DFT results

With r2SCAN, we obtain for monoclinic RbGaSe<sub>2</sub> [C2/c] a total magnetic moment per atom of 0.00 μ_B/atom.